Q: What does r2SCAN give for ArSi2O4 (F-43m)?
A: The formation energy is -2.52 eV/atom.

Q: What does r2SCAN+rVV10 give for Rb₇O₂F₃ (C2/m, no. 12) (no spin)?
A: The formation energy is -1.93 eV/atom.

Task: estimate the r2SCAN+U result for RbCuCrF6 (I-4m2).
Answer: formation energy -2.63 eV/atom

Q: What does r2SCAN+U give for Cs2FeO(PO4) (Cc)?
A: The formation energy is -2.27 eV/atom.

Q: What does r2SCAN give for manganese thorium nitride (MnThN₂) (P4/mmm, no. 123)?
A: The formation energy is -1.43 eV/atom.

Task: estimate the PBE result for intermetallic Zr₂CrPd₃ (P-3m1, no. 164).
Answer: formation energy -0.46 eV/atom

Q: What does r2SCAN+U give for ordered Ba₀.₅Ca₀.₅MnO₃ (C222₁, no. 20)?
A: The formation energy is -2.51 eV/atom.

Task: estimate the r2SCAN+rVV10 result for bismuth scandium hafnium sulfide (Bi₂Sc₂Hf₃S₁₂) (P1, no. 1).
Answer: formation energy -1.51 eV/atom

Task: estimate the r2SCAN+rVV10 result for Mg₇Zr₃As₄Se₆ (R-3m, no. 166).
Answer: formation energy -1.34 eV/atom

Q: What does r2SCAN give for CuMo2Br3Cl4 (P21/m)?
A: The formation energy is -0.90 eV/atom.

Q: What does r2SCAN give for tantalum tungsten arsenide (TaW₃As) (P4/nmm, no. 129) (no spin)?
A: The formation energy is -0.15 eV/atom.

Q: What does r2SCAN+U give for magnesium iron titanium oxide (Mg₃Fe₉Ti₄O₂₄) (P1, no. 1)?
A: The formation energy is -2.35 eV/atom.

Q: What does r2SCAN give for LaAgZn3 (I4mm)?
A: The formation energy is -0.29 eV/atom.

Task: estimate the HSEsol result for BeAl₂Sb₂Te (Imm2, no. 44).
Answer: formation energy -0.29 eV/atom

Q: What does r2SCAN+rVV10 give for cesium cobalt oxide (CsCoO₂) (Cmcm, no. 63)?
A: The formation energy is -1.46 eV/atom.

Task: estimate the r2SCAN+U result for iron rhodium oxide (FeRhO₃) (R3c, no. 161).
Answer: formation energy -1.34 eV/atom

Q: What does r2SCAN give for rhenium osmium boride (Re₅Os₂B₄) (R-3m, no. 166)?
A: The formation energy is -0.24 eV/atom.

Q: What does HSE06+D3 give for CNI (R3m)?
A: The formation energy is 0.61 eV/atom.
Measurements on CNI (R3m) find a formation enthalpy of 0.5738 eV/atom (298.15 K).

Task: estimate the r2SCAN result for Ti₂V₂C₃P (P6₃/mmc, no. 194).
Answer: formation energy -0.88 eV/atom

Task: estimate the r2SCAN result for cesium copper oxide (CsCuO₂) (Cmcm, no. 63).
Answer: formation energy -1.14 eV/atom

Q: What does r2SCAN+U give for Cr₂B₂O₅ (P-1, no. 2)?
A: The formation energy is -2.26 eV/atom.

Q: What does r2SCANh give for lithium silver manganese telluride (LiAgMnTe₂) (Fdd2, no. 43)?
A: The formation energy is -0.67 eV/atom.

Task: estimate the r2SCAN result for intermetallic LiZrIrSn (F-43m, no. 216).
Answer: formation energy -0.85 eV/atom

Q: What does r2SCAN+D4 give for Li2YBiI6 (P21/m)?
A: The formation energy is -1.23 eV/atom.

Task: estimate the r2SCAN+rVV10 result for thallium(I) orthoborate (P6₃/m, no. 176).
Answer: formation energy -1.46 eV/atom

Q: What does HSEsol give for CsHfO₂F (P4/mmm, no. 123)?
A: The formation energy is -3.08 eV/atom.

Task: estimate the r2SCAN result for Li₅PSe (R3m, no. 160).
Answer: formation energy -1.03 eV/atom

Task: estimate the r2SCAN+D3 result for Hg₃Te₂I₂ (Imma, no. 74).
Answer: formation energy -0.28 eV/atom

Task: estimate the r2SCAN result for barium copper sulfide (Ba₂Cu₂S) (R-3m, no. 166).
Answer: formation energy -0.91 eV/atom

Task: estimate the r2SCAN result for Gd2NH2 (P-3m1).
Answer: formation energy -1.16 eV/atom

Task: estimate the PBE result for Cs2LiVS4 (Fddd).
Answer: formation energy -1.24 eV/atom

Task: estimate the r2SCAN+rVV10 result for Na₃AsSe₃ (P2₁3, no. 198).
Answer: formation energy -0.95 eV/atom